First-principles data

Formula & Space group & Case & Theory & Remark & Result \\
\hline
bare wurtzite ZnO(10$\bar{1}$0) & - & ordered monolayer of the carboxylic acid C13H10O2 (R-COOH → RCOO* + H*, R = biphenyl-4-yl, H* on a surface anion), surface density 2.39 molecules per nm², 2 in each cell & optB88-vdW on rev-vdW-DF2 geometries & not checked against measurements & energy change per molecule on reaction of the gas with the uncoated surface (negative if energy is released) -3.30 eV \\
amorphous In-Ga-Zn oxide (In:Ga:Zn = 3:2:1) & - & O atom (bonded to 3 In at 2.01 to 2.16 Å), defect-free, quenched sample 8 & r2SCAN with semicore states & such values missed their lab check; a learned potential made the glass & nuclear quadrupole coupling constant C_Q of ¹⁷O 4.35 MHz \\
elementary step N$_{2}$H$_{4}$* ⟶ NH$_{2}$NH* + H* on a Ru(10$\bar{1}$5) surface precovered with 2,3-dimethylbutadiene at 1.2 nm⁻² & - & 1.69 nm² cell, dmbd: 2,3-dimethylbutadiene & rev-vdW-DF2 & - & N–H distance in the transition state, breaking bond 1.52 angstrom; TS imaginary mode frequency with a frozen slab (absolute value) 1221 cm^-1; Bader charge on the adsorbate in the transition state (net) -0.21 e; ZPVE correction to the forward barrier height -0.24 eV \\
reaction Si2H6* → 2 SiH3* on Ir(111) precovered with 2.5 Me-amd per nm² & - & 1.61 nm² cell, Me-amd: N,N'-dimethylacetamidinate & optB88-vdW//rev-vdW-DF2 & the same calculation in rev-vdW-DF2 missed its lab check on clean surfaces' barriers; it may split as it lands; the path may rise further; only an estimate, as no saddle converged & barrier height from the adsorbed reactant to the transition state 0.64 eV \\
O-precovered W(110) (θ_O = 0.5 ML, 2×1, threefold hollows) after Cl adsorption to a coverage of 3.5 nm⁻² & - & cell area 1.13 nm² & r2SCAN+rVV10 & - & number of back bonds broken in the simulation cell 0 \\
clean β-Si$_{3}$N$_{4}$(0001) surface & - & F atom (bonded to C; F-C 1.39 Å; one of 3 alike) of intact adsorbed hexafluorobutadiene, surface coverage 0.67 nm⁻² & PBEsol ΔSCF on r2SCAN+rVV10 geometries & its lab check passed, but had no case like this; the surface is metastable, as it has a lower form; at best metastable, as a reacted form is lower & F 1s BE (vs. E$_{vac}$ of the adsorbate-free surface, one-point calibration to experiment) 692.15 eV \\
amorphous indium gallium zinc oxide with an atomic ratio of In:Ga:Zn = 1:4:1 & - & O atom (bonded to 2 Ga and 1 Zn; 3.32 Å from the defect) at interstitial H (charge -1; as a hydroxyl; nearest metals Ga at 2.5 Å, In at 2.7 Å, In at 2.8 Å, In at 3.2 Å and Ga at 3.2 Å) & r2SCAN & not checked against measurements; a learned potential made the glass; metals trap two of the electrons, and in HSE06 such forms are almost never as stable as charge +1; without the cell's charged background, about 0.2 eV higher per unit of positive charge; with the core hole its sign may differ & initial-state O 1s core-level shift (CLS) from the mean O binding energy in the defect-free film -0.39 eV; initial-state ΔBE(O 1s) vs. the same atom without the defect 0.14 eV \\
amorphous indium gallium zinc oxide with an atomic ratio of In:Ga:Zn = 2:1:2 & - & Zn atom (neighbours O at 1.93, 1.95 and 1.99 Å; H at 1.65 Å; nearest metal Zn at 2.73 Å; 1.65 Å from the defect) at an O vacancy holding one H (charge -1; as H on metal; the missing O was bonded to 2 In and 2 Zn; nearest metals In at 2.0 Å, Zn at 2.0 Å, In at 2.1 Å, Zn at 2.3 Å and Ga at 3.4 Å) & HSE06 ΔSCF on r2SCAN geometries & not checked against measurements; a learned potential made the glass; it may ionize in a larger cell; metals trap two of the electrons, and in HSE06 such forms are almost never as stable as charge +1; without the cell's charged background, about 0.2 eV higher per unit of positive charge & Zn 2p binding energy relative to the average for zinc in the defect-free film 0.11 eV \\
Σ3 (110) twist grain boundary in fcc Au & - & - & r2SCAN & not checked against measurements & work of separation 1.72 J/m^2 \\
ZrSiO$_{4}$ with an amorphous structure & - & reaction Si-O + H2 → Si-H + H-O of one molecule with one Si-O bond, one reaction site chosen for a low transition state: 1.59 Å bond, attacked Si 4-fold coordinated by O, leaving O linked to 1 Si and 1 Zr at 126° from the bond & PBE0-D3(BJ) on r2SCAN+rVV10 geometries & barely checked against measurements; a learned potential made the glass; other bonds change too; probably about 0.2 eV too low, to judge by coupled cluster on molecules; the search is unsure in glasses with a metal; the highest of 2 saddles; the attacked bond doesn't fully break & energy of the activated complex relative to the free gas and the bare glass 1.44 eV; activation energy relative to the molecule's lowest-energy state next to the bond 1.47 eV \\
clean α-Al$_{2}$O$_{3}$(0001) surface & - & C atom (bonded to 3 H and F) of intact adsorbed CH3F, surface coverage 0.73 nm⁻² & HSE06 ΔSCF on r2SCAN+rVV10 geometries & its lab check passed, but had no case like this; less sure, as electrons probably drifted into a level that the hole pulls down & C 1s BE (vs. E$_{vac}$ of the adsorbate-free surface, one-point calibration to experiment) 293.58 eV \\
monoclinic ZrO2 & P21/c & As on O's site, on the O site with 3 Zr neighbours at a mean 2.09 Å, net spin 0 μB at charge +7 and 1 μB at charge +6 & HISS & it has rearranged away from the named sites; one charge is never the lowest (negative U); an unsure charge correction; the carrier changes its orbital on the way; one vibration describes it poorly; the host also self-traps holes; such barriers missed their lab check, and real ones can be far lower & classical hole-capture energy barrier from the crossing of the configuration-coordinate curves, initial charge +6 0.07 eV; non-radiative hole-capture barrier by Marcus theory, starting from charge state +6 0.06 eV \\
purple plague (AuAl$_{2}$) & Fm$\bar{3}$m, cubic & Sn in solid solution, chemical-potential range limited by precipitation of the pure elements or by vacancies forming spontaneously, without other compounds as competing phases & RPBE on r2SCAN geometries & the same calculation in r2SCAN missed its lab check & equilibrium activation energy for diffusion by the Al vacancy mechanism, relative to its most stable site (Au-rich limit) 1.39 eV; Q (V_Al mechanism, equilibrium, Al-rich, from the most stable site) 2.01 eV \\
hydroxylated bixbyite In$_{2}$O$_{3}$(111) with 3.4 bridging OH/nm² & - & reaction OH* + MeOH → OMe* + H2O (surface group's replacement), surface supercell of 1.78 nm² & rev-vdW-DF2//r2SCAN+rVV10 & not checked against measurements & energy of adsorption before reaction, with negative values for bound states -1.04 eV; energy of reaction between isolated reactants and isolated products -0.02 eV; E(adsorbed products) − E(separated reactants), before desorption -0.78 eV; E$_{des}$ of the gaseous product 0.76 eV \\
(101)-oriented α-cristobalite SiO$_{2}$ with a single-silanol surface concentration of 4.9 × 10¹⁴ cm⁻² & - & C atom (in C10H10Y; bonded to H, 2 C and Y; one of 10 alike) of the adsorbed product of the step O-H* + YCp3 → O-Y(C5H5)2* + CpH, surface coverage 0.61 nm⁻² & PBEsol ΔSCF on r2SCAN+rVV10 geometries & not checked against measurements; the product may have lower forms & core-level C 1s binding-energy shift (relative to C bonded to H, 2 C and Y in gaseous YCp3) -0.35 eV \\
zincblende gallium arsenide & F$\bar{4}$3m, cubic & pair made of nitrogen on the arsenic site and a gallium-on-arsenic antisite, charge +1, spin 1/2, about C1 symmetry, nucleus: As with 4 Ga at 2.45 to 2.47 Å, 3.83 Å from the atom with the most spin & DD-PBE0 on HSE06 geometries & - & C$_{Q}$(⁷⁵As) 31.3 MHz; net spin within the atom's Voronoi cell 0.042 electrons \\
rupture of the Si–N linkage upon H$_{2}$F$_{3}$⁻ attack on Si(NH$_{2}$)$_{2}$(OH)–NH$_{2}$ (a molecular model of silicon nitride) in aqueous media & - & associative attack at 1 molar etchant, with 3 more water molecules included explicitly & ωB97M-V/SMD//B3LYP-D4 & this method missed its lab check & electronic energy change on forming the reactant complex from the isolated reactants -73.6 kJ mol⁻¹; relative electronic energy of TS1 (Si–F bond forming, separated reactants = 0) -53.3 kJ mol⁻¹; ΔE$_{elec}$ of the first intermediate (adduct) vs. separated reactants -124.6 kJ mol⁻¹; electronic energy of the second reaction intermediate (adduct) measured from the reactants at infinite separation -123.6 kJ mol⁻¹; TS2 electronic energy (Si-N bond breaks, vs. free reactants) -92.0 kJ mol⁻¹; electronic energy of the post-reaction complex with respect to the separated reactants -181.8 kJ mol⁻¹ \\
4H-silicon carbide & - & pair made of magnesium on the silicon site and aluminum on the silicon site, 4H polytype, charge -1, spin 1, on the hexagonal site of Si and the quasi-cubic site of Si, about Cs symmetry, nucleus: C with 2 Si at 1.82 to 1.83 Å, 1 Al at 1.96 Å and 1 Mg at 2.13 Å, with the most spin & r2SCAN on HSE06 geometries & - & net spin within the atom's Voronoi cell 0.560 electrons \\
substitutional H on an O site in amorphous indium lanthanum oxide (In/La = 5/1) & - & charge 0, H coordinated by In at 1.87 Å and La at 2.53 Å, nearest-neighbour O of H at 2.77 Å & r2SCAN & a learned potential made the glass & Bader atomic charge of H -0.49 e \\
o-Hf$_{0.5}$Zr$_{0.5}$O$_{2}$(100) on a-SiO$_{2}$ & - & Hf atom (bonded to 6 O at 2.00 to 2.64 Å and 1 F at 2.12 Å; bonded to the added F; 0.7 Å into the orthorhombic Hf0.5Zr0.5O2 from the interface) at an O vacancy with added F (charge 0; spin moment 1 μB; 0.7 Å into the orthorhombic Hf0.5Zr0.5O2 from the interface) in a stack & HSE06 & one small model of the interface; the alloy is an ordered stand-in & IAO partial charge on Hf in the ground state 1.68 e \\
migration of palladium in the plane of the coincidence interface between Cu(111) and the Ti-terminated (111) face of TiN & - & 4:3 coincidence cell, rotation angle 30°, TiN strained by -2.4% and -2.4% & r2SCAN & this method missed its lab check; an idealized interface; may depend on the cell's width & segregation energy from the Cu lattice interior, most stable bulk site as reference (negative = stable segregation) -0.26 eV \\
HZO (HfZrO$_{4}$) & P$\bar{1}$, triclinic & tungsten on the zirconium site, ordered alloy & DD-RSH-CAM & spin-orbit coupling matters here, and is left out; less sure for a partly filled d or f shell; the carriers may be the host's own; a charge may not be stable & (3−/4−) level relative to the valence band maximum 6.12 eV; (3−/4−) level's depth below the conduction band minimum 0.40 eV \\
gaseous Al(OH)(Me-amd)2 & - & name: bis(N,N'-dimethylacetamidinato)(hydroxo)aluminium & G0W0@ωB97X-D3(BJ)//ωB97X-D3(BJ) & not checked against measurements & ionization energy of occupied level 2, counted from the highest, degenerate levels grouped 10.0 eV; ionization energy of occupied level 3, counted from the highest, degenerate levels grouped 10.2 eV; ionization energy of occupied level 4, counted from the highest, degenerate levels grouped 10.6 eV; ionization energy of occupied level 5, counted from the highest, degenerate levels grouped 11.2 eV; ionization energy of occupied level 6, counted from the highest, degenerate levels grouped 11.8 eV; ionization energy of occupied level 7, counted from the highest, degenerate levels grouped 11.9 eV \\
the gas-phase protolysis MoH2(EtCp)2 + HI → MoH(EtCp)2I + H2 & - & - & r2SCAN-D4//ωB97X-D3(BJ) & the same calculation in ωB97M-V missed its lab check on transition metals' reaction enthalpies & heat of reaction ΔH at 298 K -79.4 kJ mol⁻¹ \\
ferroelectric LiNbO3 & R3c & Ag on Nb's site, in the growth that favours it most, with chemical potentials relative to the elements of 0 eV for Ag and -7.72 eV for Nb & r2SCAN with HSE06 band edges & an unsure finite-size correction; not checked against measurements & defect formation energy at the valence band maximum (q = +6) -0.13 eV \\
gaseous GaCl2(NMe2) & - & name: dichloro(dimethylamido)gallium & binary-encounter-Bethe (BEB) theory on G0W0 levels//ωB97X-D3(BJ) & not checked against measurements & Maxwellian EII rate coefficient at kT_e = 2 eV 3.8e-16 m³/s; Maxwellian EII rate coefficient at kT_e = 3 eV 3.3e-15 m³/s; Maxwellian EII rate coefficient at kT_e = 5 eV 2.2e-14 m³/s; Maxwellian EII rate coefficient at kT_e = 10 eV 1.2e-13 m³/s \\
polar orthorhombic hafnium oxide & Pca2$_{1}$, orthorhombic & pair made of a hydrogen interstitial defect and titanium on the hafnium site, charge +2, C1 symmetry, local vibrational mode: the highest of 3, mainly a stretch of O-H & r2SCAN & - & harm. freq. 3546 cm^-1; ω$_{harm}$ (defect H → D) 2579 cm^-1; harmonic wavenumber after ¹⁶O → ¹⁸O isotopic substitution of one oxygen atom 0.97 Å from the defect's hydrogen 3535 cm^-1 \\
the aqueous cleavage of the Si-Ge bond of SiH(GeH3)2-GeH3 (a cluster model of SiGe) by HF2⁻ with NH4⁺ & - & 3 further explicit waters, etchant at 1 mol/L, its parts already together, associative path & r2SCAN-D4/SMD//B3LYP-D4 & this method missed its lab check; ωB97M-V's barriers for Ge and SiGe are far above those from measured etch rates & ΔG‡(25 °C, largest rise from reactants or any earlier minimum) 98.2 kJ mol⁻¹; log10 of the Eyring rate constant per bond (s⁻¹) at 25 °C and 1 M preassociated etchant -4.4 \\
transition state of the gas-phase insertion Si(CH3)3(N(CH3)2) + GeH2 → CH3GeH2Si(CH3)2N(CH3)CH3 & - & via the spin-singlet route & ωB97X-D3(BJ) & - & imaginary-mode wavenumber (magnitude) 297 cm^-1; q$_{Hirshfeld}$ (first reactant fragment) 0.10 e \\
clean anatase TiO$_{2}$(101) & - & F atom (bonded to H, and to Ti of the surface; donating an H bond to O) of intact adsorbed HF, surface coverage 0.86 nm⁻² & r2SCAN on r2SCAN+rVV10 geometries & - & atoms-in-molecules (AIM) charge on F in the ground state -0.80 e; Bader charge of F with the core hole (hole charge included) -0.03 e; change in adsorbate Bader electron population from the ground state to the core-hole state (overestimates electron transfer) 0.17 \\
borosilicate glass with four B to 15 Si (modelled as Si30B8O72) & - & reaction B-O + HCl → B-Cl + H-O of one molecule with one B-O bond, at one 1.36 Å bond picked for a low transition state, with the attacked B bonded to 3 O, and the leaving O to 1 B and 1 Si at an angle of 138° to the bond & transition-state theory on r2SCAN+rVV10 & not checked against measurements; the glass is a bond-switching model; may be several orders of magnitude too high; the attacked bond doesn't fully break; no tunnelling or back reaction & decadic logarithm of the rate coefficient in s⁻¹ for a molecule in the site neighbouring the bond at 25 °C -3.6; log₁₀ of the pseudo-first-order rate constant per bond in s⁻¹, in equilibrium with gas at 1 bar and 25 °C -3.8 \\
bare RuO2(110) & - & ordered monolayer of the alcohol C4H10O (R-OH → RO* + H*, R = butyl, H* on a surface anion) & BEEF-vdW on rev-vdW-DF2 geometries & this kind of calculation missed its lab check; r2SCAN+rVV10's magnetism here may be an artefact; at one density or more, protons moved, so the layer isn't quite the equation's product; at one density or more, without spin, though the layer may be magnetic & packing density with the lowest energy per molecule among 2.55, 3.4 and 5.1 2.55 molecules/nm² \\